With transition-state theory on rev-vdW-DF2//r²SCAN+rVV10, we obtain for the reaction HfCp(NMe2)3 → C11H22HfN3* + H* (by C-H scission; HfCp(NMe2)3 = (cyclopentadienyl)tris(dimethylamido)hafnium) at a full inhibitor layer of trimethoxy(propyl)silane (bound by Si(nPr)(OMe)3 → SiC6H15O3* + ½ H2; 1.9 per nm²), less one molecule per cell, on bare (0001) face of ruthenium (1.57 nm² cell, gas at 10 Pa) (remark: not checked against measurements; with estimated vibrations) an Arrhenius Ea of the reaction from the adsorbed state at 250 °C of 0.68 eV, a common logarithm of the forward reaction rate coefficient (per second, from the adsorbed state) at 250 °C of 6.6, a log10 of the reverse rate constant in s⁻¹ at 250 °C of 5.9 and a log10 of the reactive uptake coefficient at 250 °C of -0.2.